Computed values

Calculations on the 108 O atoms in amorphous In-Ga-O with In:Ga = 2:1 (undefected host, quenched structure no. 3) with r2SCAN (remark: not checked against measurements; a learned potential made the glass) yield an initial-state O 1s core-level shift (CLS) from the mean binding energy of all O sites, averaged over the 3 with 3 Ga nearest neighbours of 0.63 eV, a mean initial-state O 1s core-level shift (CLS) of the 31 sites with 2 In and 1 Ga nearest neighbours, relative to the mean binding energy of all O sites of -0.16 eV, a mean initial-state O 1s core-level shift (CLS) of the 6 sites with 2 In and 2 Ga nearest neighbours, relative to the mean binding energy of all O sites of 0.40 eV, an initial-state O 1s core-level shift (CLS) from the mean binding energy of all O sites, averaged over the 7 with 3 In nearest neighbours of -0.42 eV, a mean initial-state O 1s core-level shift (CLS) of the 31 sites with 3 In and 1 Ga nearest neighbours, relative to the mean binding energy of all O sites of 0.05 eV and an initial-state O 1s core-level shift (CLS) from the mean binding energy of all O sites, averaged over the 16 with 4 In nearest neighbours of 0.01 eV.
With r2SCAN, we obtain for the 12 O atoms (those within 4 Å of the defect) at an O vacancy (charge 0; the missing O was bonded to 2 Ga and 1 Zn; nearest metals Ga at 1.5 Å, Ga at 1.5 Å, Zn at 2.0 Å, Ga at 2.9 Å and Zn at 3.5 Å) in a-In–Ga–Zn–O with cation ratio In:Ga:Zn = 1:3:2 (remark: not checked against measurements; a learned potential made the glass) a mean initial-state O 1s core-level shift (CLS) in binding energy vs. the same atoms without the defect of 0.01 eV.
Calculations on the 12 O atoms (those within 4 Å of the defect) at interstitial H (charge -1; as H on metal; nearest metals In at 1.8 Å, In at 1.9 Å, In at 3.1 Å, In at 3.3 Å and Ga at 3.4 Å) in a-In–Ga–Zn–O with cation ratio In:Ga:Zn = 3:1:1 with r2SCAN (remark: not checked against measurements; a learned potential made the glass; usually not the lowest form at this charge; without the cell's charged background, about 0.2 eV higher per unit of positive charge) yield a mean initial-state O 1s core-level shift (CLS) in binding energy vs. the same atoms without the defect of -0.15 eV.
Calculations on the 90 O atoms in a-In–Ga–Zn–O with cation ratio In:Ga:Zn = 1:1:2 (undefected host, quenched structure no. 7) with r2SCAN (remark: not checked against measurements; a learned potential made the glass) yield a mean initial-state O 1s core-level shift (CLS) of the 5 sites with 2 Ga and 1 Zn nearest neighbours, relative to the mean binding energy of all O sites of 0.24 eV, a mean initial-state O 1s core-level shift (CLS) of the 7 sites with 1 Ga and 2 Zn nearest neighbours, relative to the mean binding energy of all O sites of -0.17 eV, a mean initial-state O 1s core-level shift (CLS) of the 8 sites with 1 Ga and 3 Zn nearest neighbours, relative to the mean binding energy of all O sites of 0.20 eV, a mean initial-state O 1s core-level shift (CLS) of the 4 sites with 2 In and 1 Ga nearest neighbours, relative to the mean binding energy of all O sites of 0.01 eV, a mean deviation of the initial-state 1s binding energy from the all-oxygen average for the 5 oxygen atoms bonded to 2 In, 1 Ga and 1 Zn of 0.12 eV and a mean initial-state O 1s core-level shift (CLS) of the 9 sites with 2 In and 2 Zn nearest neighbours, relative to the mean binding energy of all O sites of -0.07 eV.
With r2SCAN, we obtain for the 13 O atoms (those within 4 Å of the defect) at an O vacancy holding one H (charge -1; as H on metal; the missing O was bonded to 1 Ga and 3 Zn; nearest metals Zn at 1.7 Å, Ga at 2.1 Å, Zn at 2.5 Å, Zn at 2.8 Å and In at 2.8 Å) in amorphous In-Ga-Zn oxide (In:Ga:Zn = 2:1:2) (remark: not checked against measurements; a learned potential made the glass; it may ionize in a larger cell; metals trap two of the electrons, and in HSE06 such forms are almost never as stable as charge +1; without the cell's charged background, about 0.2 eV higher per unit of positive charge) a mean initial-state O 1s core-level shift (CLS) in binding energy vs. the same atoms without the defect of -0.01 eV.
With r2SCAN, we obtain for the 12 O atoms (those within 4 Å of the defect) at interstitial H (charge -1; as H on metal; nearest metals In at 1.8 Å, In at 2.8 Å, Zn at 2.9 Å, Ga at 3.2 Å and In at 3.2 Å) in a-In–Ga–Zn–O with cation ratio In:Ga:Zn = 10:1:1 (remark: not checked against measurements; a learned potential made the glass; usually not the lowest form at this charge; includes a lasting rearrangement of the glass; without the cell's charged background, about 0.2 eV higher per unit of positive charge) a mean initial-state O 1s core-level shift (CLS) in binding energy vs. the same atoms without the defect of 0.06 eV.
With r2SCAN, we obtain for the 14 O atoms (those within 4 Å of the defect) at an O vacancy holding one H (charge -1; as H on metal; the missing O was bonded to 1 In, 1 Ga and 1 Zn; nearest metals Ga at 1.5 Å, Zn at 1.7 Å, In at 2.3 Å, Zn at 3.0 Å and Zn at 3.3 Å) in amorphous InGaZnO4 of low density (5.24 g/cm³) (remark: not checked against measurements; a learned potential made the glass; it may ionize in a larger cell; metals trap two of the electrons, and in HSE06 such forms are almost never as stable as charge +1; without the cell's charged background, about 0.2 eV higher per unit of positive charge) a mean initial-state O 1s core-level shift (CLS) in binding energy vs. the same atoms without the defect of -0.19 eV.
With r2SCAN, we obtain for the 12 non-hydroxyl O atoms (those within 4 Å of the defect) at interstitial H (charge -1; as a hydroxyl; nearest metals Ga at 2.4 Å, In at 2.8 Å, Zn at 2.9 Å, Zn at 3.0 Å and Ga at 3.6 Å) in a-In–Ga–Zn–O with cation ratio In:Ga:Zn = 3:2:1 (remark: not checked against measurements; a learned potential made the glass; it may ionize in a larger cell; metals trap two of the electrons, and in HSE06 such forms are almost never as stable as charge +1; includes a lasting rearrangement of the glass; without the cell's charged background, about 0.2 eV higher per unit of positive charge) a mean initial-state O 1s core-level shift (CLS) in binding energy vs. the same atoms without the defect of -0.02 eV.